* substitutional Ge on the Hf site in amorphous Hf<sub>41</sub>Si<sub>11</sub>N<sub>48</sub>, mean value over the sites sampled: RPBE on r2SCAN geometries (remark: not checked against measurements; a learned potential made the glass; some hops differ from the host atom's; sites were chosen for an easy hop of the host's atom) dopant–vacancy pair binding energy, adjacent Hf vacancy, positive if attractive -0.39 eV, ΔQ relative to Hf self-diffusion (ΔE<sub>m</sub> − E<sub>b</sub>, vacancy mechanism, E<sub>b</sub> > 0 for attraction) -0.85 eV